Simulation summary

solution-phase reaction H<sub>2</sub>O + SiH<sub>3</sub>(NHSiH<sub>3</sub>) → SiH<sub>3</sub>(NH<sub>2</sub>) + SiH<sub>3</sub>(OH) (solvent: water), purely implicit solvation in pure water, undissociated molecules at 1 M
functional: ωB97M-V/SMD//B3LYP-D4
remark: checked against only a few measurements
Gibbs energy of reaction at 25 °C: -29.9 kJ/mol
electronic energy of reaction: -19.2 kJ/mol

the aqueous reaction H2O + Si(OH)(GeH3)(SiH3)2 → Si(OH)2(SiH3)2 + GeH4, undissociated molecules at 1 mol/L in pure water, no explicit solvent
functional: PBE0-D3(BJ)/SMD//B3LYP-D4
remark: checked against only a few measurements
Gibbs energy of reaction at 25 °C: -65.1 kJ/mol

the aqueous reaction H2O + SiF(OH)(SiH3)2 → SiF(OH)2(SiH3) + SiH4, undissociated molecules at 1 mol/L in pure water, no explicit solvent
functional: ωB97M-V/C-PCM//B3LYP-D4
remark: checked against only a few measurements
Gibbs energy of reaction at 25 °C: -134.3 kJ/mol

solution-phase reaction HF + GeH<sub>2</sub>(OH)(GeH<sub>3</sub>) → GeH<sub>4</sub> + GeH<sub>2</sub>F(OH) (solvent: water), purely implicit solvation in pure water, undissociated molecules at 1 M
functional: r2SCAN-D4/SMD//B3LYP-D4
remark: checked against only a few measurements; the continuum hydrates HF too weakly
Gibbs energy of reaction at 25 °C: -49.8 kJ/mol

aqueous reaction H2O + H14OSi9 (SMILES O[Si]12[SiH2][SiH]3[SiH2][SiH]([SiH2][SiH]1[SiH2]3)[SiH2]2) → H16O2Si9 (SMILES O[Si]1(O)[SiH2][SiH]2[SiH2][SiH]([SiH3])[SiH2][SiH]1[SiH2]2), purely implicit solvation in pure water, undissociated molecules at 1 M
functional: DLPNO-CCSD(T)/CBS//B3LYP-D4 plus ωB97M-V/SMD solvation
remark: checked against only a few measurements
Gibbs energy of reaction at 25 °C: -65.6 kJ/mol

aqueous reaction H15FSi10 (SMILES F[SiH]1[SiH]2[SiH2][SiH]3[SiH2][SiH]([SiH2]2)[SiH2][SiH]1[SiH2]3) + H2O → H17FOSi10 (SMILES O[SiH](F)[SiH]1[SiH2][SiH]2[SiH2][SiH2][SiH2][SiH]([SiH2]2)[SiH2]1), purely implicit solvation in pure water, undissociated molecules at 1 M
functional: ωB97M-V/SMD//B3LYP-D4
remark: checked against only a few measurements
Gibbs energy of reaction at 25 °C: -62.8 kJ/mol
electronic energy of reaction: -86.9 kJ/mol

reaction of [Si(OH)<sub>3</sub>(SiH<sub>2</sub>BH<sub>3</sub>)]⁻ with CH<sub>3</sub>C(O)OOH in water to give [Si(OH)<sub>3</sub>(OSiH<sub>2</sub>BH<sub>3</sub>)]⁻ and CH<sub>3</sub>COOH, purely implicit solvation in pure water, undissociated molecules at 1 M
functional: DLPNO-CCSD(T)/CBS//B3LYP-D4 plus ωB97M-V/SMD solvation
remark: checked against only a few measurements
Gibbs energy of reaction at 25 °C: -556.3 kJ/mol

solution-phase reaction CH<sub>3</sub>C(O)OOH + Si(OH)(AsH<sub>2</sub>)(SiH<sub>3</sub>)<sub>2</sub> → CH<sub>3</sub>COOH + Si(OH)(AsH<sub>2</sub>)(SiH<sub>3</sub>)(OSiH<sub>3</sub>) (solvent: water), purely implicit solvation in pure water, undissociated molecules at 1 M
functional: DLPNO-CCSD(T)/CBS//B3LYP-D4 plus ωB97M-V/SMD solvation
remark: checked against only a few measurements
Gibbs energy of reaction at 25 °C: -531.7 kJ/mol

solution-phase reaction H<sub>2</sub>O<sub>2</sub> + SiH(GeH<sub>3</sub>)<sub>2</sub>(SiH<sub>3</sub>) → H<sub>2</sub>O + SiH(GeH<sub>3</sub>)(SiH<sub>3</sub>)(OGeH<sub>3</sub>) (solvent: water), purely implicit solvation in pure water, undissociated molecules at 1 M
functional: ωB97M-V/SMD//B3LYP-D4
remark: checked against only a few measurements
Gibbs energy of reaction at 25 °C: -406.2 kJ/mol
electronic energy of reaction: -419.7 kJ/mol

solution-phase reaction HF + SiF<sub>2</sub>(OH)(OSiF<sub>3</sub>) → SiF<sub>4</sub> + SiF<sub>2</sub>(OH)<sub>2</sub> (solvent: water), purely implicit solvation in pure water, undissociated molecules at 1 M
functional: ωB97M-V/SMD//B3LYP-D4
remark: checked against only a few measurements; the continuum hydrates HF too weakly
Gibbs energy of reaction at 25 °C: -22.8 kJ/mol
electronic energy of reaction: -14.1 kJ/mol

reaction of Hf(OH)<sub>3</sub>(OAl(OH)<sub>2</sub>(H<sub>2</sub>O)) with H<sub>2</sub>O in water to yield Al(OH)<sub>3</sub>(H<sub>2</sub>O) and Hf(OH)<sub>4</sub>, purely implicit solvation in pure water, undissociated molecules at 1 M
functional: LC-ωPBE-D3(BJ)/SMD//B3LYP-D4
remark: checked against only a few measurements
Gibbs energy of reaction at 25 °C: 14.0 kJ/mol

aqueous reaction Si(OH)2(OSiH3)(CH(CH3)2) + H2O → Si(OH)3(CH(CH3)2) + SiH3(OH), purely implicit solvation in pure water, undissociated molecules at 1 M
functional: ωB97M-V/C-PCM//B3LYP-D4
remark: checked against only a few measurements
Gibbs energy of reaction at 25 °C: 7.9 kJ/mol

the aqueous reaction H2O + Si(OH)(OSiH3)2(NHSiH3) → SiH3(NH2) + Si(OH)2(OSiH3)2, undissociated molecules at 1 mol/L in pure water, no explicit solvent
functional: r2SCAN-D4/SMD//B3LYP-D4
remark: checked against only a few measurements
Gibbs energy of reaction at 25 °C: -39.0 kJ/mol

aqueous-phase reaction H2O + Si(CH3)3(NHSi(OH)3) → Si(CH3)3(NH2) + Si(OH)4, 1 M undissociated species in pure water, implicit solvent only
functional: r2SCAN-D4/SMD//B3LYP-D4
remark: checked against only a few measurements
Gibbs energy of reaction at 25 °C: -38.3 kJ/mol

solution-phase reaction SiF<sub>2</sub>(SiH<sub>3</sub>)<sub>2</sub> + H<sub>2</sub>O<sub>2</sub> → SiF<sub>2</sub>(SiH<sub>3</sub>)(OSiH<sub>3</sub>) + H<sub>2</sub>O (solvent: water), purely implicit solvation in pure water, undissociated molecules at 1 M
functional: ωB97M-V/SMD//B3LYP-D4
remark: checked against only a few measurements
Gibbs energy of reaction at 25 °C: -549.8 kJ/mol
electronic energy of reaction: -565.6 kJ/mol

the aqueous reaction H3PO4 + Mo(O)2(OH)(OMo(O)2(OH)) → P(O)(OH)2(OMo(O)2(OH)) + Mo(O)2(OH)2, undissociated molecules at 1 mol/L in pure water, no explicit solvent
functional: ωB97M-V/C-PCM//B3LYP-D4
remark: checked against only a few measurements
Gibbs energy of reaction at 25 °C: 16.7 kJ/mol

the aqueous reaction HF + Si(OH)3(NHSiF3) → SiF4 + Si(OH)3(NH2), undissociated molecules at 1 mol/L in pure water, no explicit solvent
functional: ωB97M-V/SMD//B3LYP-D4
remark: checked against only a few measurements; the continuum hydrates HF too weakly
Gibbs energy of reaction at 25 °C: -43.1 kJ/mol
electronic energy of reaction: -34.6 kJ/mol

the aqueous reaction HCl + GaCl2(SbH2)(H2O) → GaCl3(H2O) + SbH3, undissociated molecules at 1 mol/L in pure water, no explicit solvent
functional: ωB97M-V/SMD//B3LYP-D4
remark: checked against only a few measurements
Gibbs energy of reaction at 25 °C: -48.9 kJ/mol
electronic energy of reaction: -42.6 kJ/mol

solution-phase reaction H<sub>2</sub>O + SiH(SiH<sub>3</sub>)<sub>3</sub> → SiH(OH)(SiH<sub>3</sub>)<sub>2</sub> + SiH<sub>4</sub> (solvent: water), purely implicit solvation in pure water, undissociated molecules at 1 M
functional: LC-ωPBE-D3(BJ)/SMD//B3LYP-D4
remark: checked against only a few measurements
Gibbs energy of reaction at 25 °C: -45.9 kJ/mol

the aqueous reaction S(O)2(OH)(OOH) + GeH2(GeH3)2 → H2SO4 + GeH2(GeH3)(OGeH3), undissociated molecules at 1 mol/L in pure water, no explicit solvent
functional: PBE0-D3(BJ)/SMD//B3LYP-D4
remark: checked against only a few measurements
Gibbs energy of reaction at 25 °C: -347.2 kJ/mol

solution-phase reaction H<sub>2</sub>O + Si(OH)(GeH<sub>3</sub>)<sub>3</sub> → Si(OH)<sub>2</sub>(GeH<sub>3</sub>)<sub>2</sub> + GeH<sub>4</sub> (solvent: water), purely implicit solvation in pure water, undissociated molecules at 1 M
functional: DLPNO-CCSD(T)/CBS//B3LYP-D4 plus ωB97M-V/SMD solvation
remark: checked against only a few measurements
Gibbs energy of reaction at 25 °C: -80.2 kJ/mol

solution-phase reaction SiF(CH<sub>3</sub>)<sub>2</sub>(OSiH<sub>3</sub>) + H<sub>2</sub>O → SiF(OH)(CH<sub>3</sub>)<sub>2</sub> + SiH<sub>3</sub>(OH) (solvent: water), purely implicit solvation in pure water, undissociated molecules at 1 M
functional: r2SCAN-D4/SMD//B3LYP-D4
remark: checked against only a few measurements
Gibbs energy of reaction at 25 °C: 4.7 kJ/mol

aqueous reaction H3PO4 + Zr(OH)3(OSi(OH)3) → Si(OH)3(OP(O)(OH)2) + Zr(OH)4, purely implicit solvation in pure water, undissociated molecules at 1 M
functional: DLPNO-CCSD(T)/CBS//B3LYP-D4 plus ωB97M-V/SMD solvation
remark: checked against only a few measurements
Gibbs energy of reaction at 25 °C: 21.5 kJ/mol

aqueous reaction CH3C(O)OOH + H15FSi10 (SMILES F[SiH]1[SiH]2[SiH2][SiH]3[SiH2][SiH]([SiH2]2)[SiH2][SiH]1[SiH2]3) → CH3COOH + H15FOSi10 (SMILES F[SiH]1O[SiH]2[SiH2][SiH]3[SiH2][SiH]([SiH2]2)[SiH2][SiH]1[SiH2]3), purely implicit solvation in pure water, undissociated molecules at 1 M
functional: ωB97M-V/C-PCM//B3LYP-D4
remark: checked against only a few measurements
Gibbs energy of reaction at 25 °C: -503.8 kJ/mol

solution-phase reaction CH<sub>3</sub>C(O)OOH + SiH(GeH<sub>3</sub>)(SiH<sub>3</sub>)<sub>2</sub> → CH<sub>3</sub>COOH + SiH(GeH<sub>3</sub>)(SiH<sub>3</sub>)(OSiH<sub>3</sub>) (solvent: water), purely implicit solvation in pure water, undissociated molecules at 1 M
functional: PBE0-D3(BJ)/SMD//B3LYP-D4
remark: checked against only a few measurements
Gibbs energy of reaction at 25 °C: -454.1 kJ/mol

the aqueous reaction H2O + [Si(OH)3(BH3)]⁻ → Si(OH)4 + [BH4]⁻, undissociated molecules at 1 mol/L in pure water, no explicit solvent
functional: LC-ωPBE-D3(BJ)/SMD//B3LYP-D4
remark: checked against only a few measurements
Gibbs energy of reaction at 25 °C: -102.6 kJ/mol

solution-phase reaction H<sub>2</sub>O + SiH<sub>2</sub>(GeH<sub>3</sub>)<sub>2</sub> → SiH<sub>2</sub>(OH)(GeH<sub>3</sub>) + GeH<sub>4</sub> (solvent: water), purely implicit solvation in pure water, undissociated molecules at 1 M
functional: PBE0-D3(BJ)/SMD//B3LYP-D4
remark: checked against only a few measurements
Gibbs energy of reaction at 25 °C: -43.1 kJ/mol

solution-phase reaction H<sub>2</sub>O + Ge(OH)<sub>3</sub>(GeH<sub>3</sub>) → GeH<sub>4</sub> + Ge(OH)<sub>4</sub> (solvent: water), purely implicit solvation in pure water, undissociated molecules at 1 M
functional: LC-ωPBE-D3(BJ)/SMD//B3LYP-D4
remark: checked against only a few measurements
Gibbs energy of reaction at 25 °C: -8.6 kJ/mol

solution-phase reaction HF + SiHF<sub>2</sub>(SiH<sub>3</sub>) → SiHF<sub>3</sub> + SiH<sub>4</sub> (solvent: water), purely implicit solvation in pure water, undissociated molecules at 1 M
functional: ωB97M-V/C-PCM//B3LYP-D4
remark: checked against only a few measurements
Gibbs energy of reaction at 25 °C: -158.4 kJ/mol

the aqueous reaction HF + GeH(OH)2(GeH3) → H2 + GeF(OH)2(GeH3), undissociated molecules at 1 mol/L in pure water, no explicit solvent
functional: DLPNO-CCSD(T)/CBS//B3LYP-D4 plus ωB97M-V/SMD solvation
remark: checked against only a few measurements; the continuum hydrates HF too weakly
Gibbs energy of reaction at 25 °C: -51.0 kJ/mol

solution-phase reaction HF + Si(OH)<sub>2</sub>(NH<sub>2</sub>)(OSiH<sub>3</sub>) → SiF(OH)<sub>2</sub>(NH<sub>2</sub>) + SiH<sub>3</sub>(OH) (solvent: water), purely implicit solvation in pure water, undissociated molecules at 1 M
functional: r2SCAN-D4/SMD//B3LYP-D4
remark: checked against only a few measurements; the continuum hydrates HF too weakly
Gibbs energy of reaction at 25 °C: -35.5 kJ/mol

aq. reaction yielding NH<sub>3</sub> + SiF(NH<sub>2</sub>)<sub>2</sub>(OP(O)(OH)<sub>2</sub>) from SiF(NH<sub>2</sub>)<sub>3</sub> + H<sub>3</sub>PO<sub>4</sub>, purely implicit solvation in pure water, undissociated molecules at 1 M
functional: LC-ωPBE-D3(BJ)/SMD//B3LYP-D4
remark: checked against only a few measurements
Gibbs energy of reaction at 25 °C: -50.5 kJ/mol